Calculated properties

## MgZn3Se4 (space group P-43m, cubic), Re_Zn center, ordered alloy
DD-RSH-CAM results
lowest stable charge state q: 0.00 e